Simulation summary

r2SCAN on HSE06 geometries run on monoclinic HfO2 (space group P21/c), Nb on Hf's site next to interstitial F, charge -2, spin 1, about C1 symmetry, nucleus: Hf with 7 O at 2.07 to 2.23 Å, 3.47 Å from the atom with the most spin (remark: hardly checked against measurements for such a metal; the isotropic part lacks core polarization) finished: ¹⁷⁷Hf isotropic hyperfine parameter a_iso = 6.01 MHz, dipolar ¹⁷⁷Hf hyperfine coupling constant T (A∥ = a_iso + 2T) = 0.21 MHz